We ran r²SCAN on Sc<sub>3</sub>Zr<sub>2</sub>Bi<sub>3</sub> (space group P6<sub>3</sub>/mcm, no. 193) and found that its average Bader volume of Sc is 15.4 Å3, its average Bader volume of Zr is 18.5 Å3 and its average Bader volume of Bi is 37.0 Å3. We ran r²SCAN on RbRh<sub>3</sub>S<sub>5</sub> (space group C2/m, no. 12) and found that its average Bader volume of Rb is 26.5 Å3, its average Bader volume of Rh is 14.1 Å3 and its average Bader volume of S is 21.1 Å3. When ordered Rb<sub>0.5</sub>Li<sub>0.5</sub>TlTe (space group Pmc2<sub>1</sub>, no. 26) is calculated with r²SCAN+rVV10, the average Bader volume of Rb is 29.6 Å3, the average Bader volume of Li is 4.4 Å3, the average Bader volume of Tl is 33.6 Å3 and the average Bader volume of Te is 53.4 Å3. We ran r²SCAN on BaHgP2O7 (space group P-1) and found that its average Bader volume of Ba is 24.0 Å3, its average Bader volume of Hg is 18.3 Å3, its average Bader volume of P is 2.9 Å3 and its average Bader volume of O is 15.1 Å3. When YMg<sub>2</sub>Pt<sub>2</sub> (space group Cmc2<sub>1</sub>, no. 36) is calculated with r²SCAN, the average Bader volume of Y is 16.2 Å3, the average Bader volume of Mg is 6.2 Å3 and the average Bader volume of Pt is 36.1 Å3. We ran r²SCAN+U+rVV10 on Cu<sub>2</sub>SbBr<sub>6</sub> (space group C2/m, no. 12) and found that its average Bader volume of Cu is 14.6 Å3, its average Bader volume of Sb is 19.9 Å3 and its average Bader volume of Br is 34.6 Å3. We ran r²SCAN on K<sub>3</sub>AcSb<sub>2</sub>O<sub>6</sub> (space group P-3m1, no. 164) and found that its average Bader volume of K is 20.7 Å3, its average Bader volume of Ac is 21.5 Å3, its average Bader volume of Sb is 27.5 Å3 and its average Bader volume of O is 18.5 Å3. We ran r²SCAN on V2CrPd (space group P4/mmm) and found that its average Bader volume of V is 11.2 Å3, its average Bader volume of Cr is 13.7 Å3 and its average Bader volume of Pd is 18.8 Å3. When half-Heusler HoPtBi is calculated with r²SCAN, the average Bader volume of Ho is 16.9 Å3, the average Bader volume of Pt is 27.3 Å3 and the average Bader volume of Bi is 29.9 Å3. We ran r²SCAN on Li<sub>2</sub>YBiS<sub>4</sub> (space group P2/m, no. 10) and found that its average Bader volume of Li is 4.0 Å3, its average Bader volume of Y is 14.3 Å3, its average Bader volume of Bi is 20.9 Å3 and its average Bader volume of S is 31.3 Å3. When ordered CaAu<sub>2</sub>Ga<sub>1.5</sub>Al<sub>0.5</sub> (space group P-4m2, no. 115) is calculated with r²SCAN, the average Bader volume of Ca is 14.5 Å3, the average Bader volume of Au is 28.5 Å3, the average Bader volume of Ga is 16.5 Å3 and the average Bader volume of Al is 9.7 Å3. We ran r²SCAN on TaBe<sub>3</sub> (space group R-3m, no. 166) and found that its average Bader volume of Ta is 16.9 Å3 and its average Bader volume of Be is 8.2 Å3. When Rb<sub>4</sub>Cd<sub>3</sub>SnBr<sub>12</sub> (space group Im-3m, no. 229) is calculated with r²SCAN+rVV10, the average Bader volume of Rb is 32.4 Å3, the average Bader volume of Cd is 16.6 Å3, the average Bader volume of Sn is 20.5 Å3 and the average Bader volume of Br is 39.7 Å3. When SrGa2Te2Se2 (space group Cccm) is calculated with r²SCAN+rVV10, the average Bader volume of Sr is 20.7 Å3, the average Bader volume of Ga is 15.3 Å3, the average Bader volume of Te is 41.8 Å3 and the average Bader volume of Se is 35.8 Å3. When La4Ir2Ag (space group R-3m) is calculated with r²SCAN+rVV10, the average Bader volume of La is 28.4 Å3, the average Bader volume of Ir is 33.5 Å3 and the average Bader volume of Ag is 34.2 Å3. When Li<sub>2</sub>BiS<sub>3</sub> (space group P-1, no. 2) is calculated with r²SCAN, the average Bader volume of Li is 3.9 Å3, the average Bader volume of Bi is 24.2 Å3 and the average Bader volume of S is 32.9 Å3. We ran r²SCAN on CaAlGe (space group Pnma) and found that its average Bader volume of Ca is 14.5 Å3, its average Bader volume of Al is 16.0 Å3 and its average Bader volume of Ge is 34.7 Å3. We ran r²SCAN+rVV10 on C18H4F4N4S4 (space group P-1) and found that its average Bader volume of C is 8.8 Å3, its average Bader volume of H is 5.6 Å3, its average Bader volume of N is 15.6 Å3, its average Bader volume of S is 23.0 Å3 and its average Bader volume of F is 15.5 Å3. When ScMgBi<sub>2</sub> (space group R3m, no. 160) is calculated with r²SCAN+rVV10, the average Bader volume of Sc is 13.0 Å3, the average Bader volume of Mg is 8.0 Å3 and the average Bader volume of Bi is 45.2 Å3. We ran r²SCAN on Sc<sub>2</sub>CoAl<sub>4</sub>Si<sub>2</sub> (space group I4/mmm, no. 139) and found that its average Bader volume of Sc is 11.8 Å3, its average Bader volume of Co is 31.8 Å3, its average Bader volume of Al is 7.9 Å3 and its average Bader volume of Si is 30.4 Å3. We ran r²SCAN+rVV10 on Te2Br (space group Pnma) and found that its average Bader volume of Te is 32.7 Å3 and its average Bader volume of Br is 34.7 Å3. When TlOs(SO<sub>4</sub>)<sub>2</sub> (space group C2/m, no. 12) is calculated with r²SCAN, the average Bader volume of Tl is 30.6 Å3, the average Bader volume of Os is 13.3 Å3, the average Bader volume of S is 3.7 Å3 and the average Bader volume of O is 14.7 Å3. When Fe<sub>4</sub>Ir<sub>2</sub>InSi (space group P-4m2, no. 115) is calculated with r²SCAN, the average Bader volume of Fe is 11.0 Å3, the average Bader volume of Ir is 19.5 Å3, the average Bader volume of In is 14.5 Å3 and the average Bader volume of Si is 10.4 Å3. We ran r²SCAN on YScCr<sub>2</sub>Si<sub>2</sub>C (space group Cm, no. 8) and found that its average Bader volume of Y is 14.5 Å3, its average Bader volume of Sc is 11.3 Å3, its average Bader volume of Cr is 12.4 Å3, its average Bader volume of Si is 22.1 Å3 and its average Bader volume of C is 15.0 Å3.